Compound  System  Theory  Remark  Result
freestanding HfO2 membrane with (-101) faces and 8 cation layers, derived from the monoclinic P21/c polymorph  3 HF adsorbed on each surface per 35 Å² cell  one-shot HSE06 on r2SCAN+rVV10 orbitals and geometries  this method missed its lab check; sensitive to the arrangement of H; the k-mesh can miss a band edge  bulk-referenced ionization potential (average of the two surfaces) 8.75 eV
unsupported (100) nanosheet comprising 6 cationic layers of orthorhombic Pca21-ZrO2  P ∥ c, 1 H2O(ads) per face, 26 Å² cell  HSE06 on r2SCAN+rVV10 geometries  this method missed its lab check; sensitive to the arrangement of H; the k-mesh can miss a band edge  bulk-referenced ionization potential (average of the two surfaces) 7.94 eV
unsupported (112) nanosheet comprising 8 cationic layers of t-Hf0.5Zr0.5O2 (P42/nmc)  indexed with a = 3.6 Å, b = 3.6 Å, c = 5.2 Å, alternating Hf/Zr planes, -1.5% in-plane biaxial strain, unpassivated  HSE06 on r2SCAN+rVV10 geometries  this method missed its lab check; the k-mesh can miss a band edge  bulk-referenced IP of the surface with the higher vacuum energy 7.94 eV; ionisation energy from the bulk band edge (face with the lower vacuum level) 7.89 eV